First-principles data

Calculations on Cs2Ce2PaS6 (space group C2/m) with HSE06 yield a theoretical E_g^dir of 1.97 eV.

With r2SCAN+rVV10, we obtain for Cs2LiGdBr6 (space group Fm-3m) a volume of 33.3 Å³ per atom.